With rev-vdW-DF2//r2SCAN+rVV10, we obtain for bis(ethylcyclopentadienyl)ruthenium adsorbed on a full inhibitor layer of pivalic acid (bound by tBuCOOH → C5H9O2* + ½ H2; 3.9 per nm²) on bare (100) face of TiN (1.78 nm² supercell) (remark: not checked against measurements; its electronic state is in doubt; the reference layer relaxed to a lower form) a molecular adsorption energy (negative if bound) of -0.47 eV.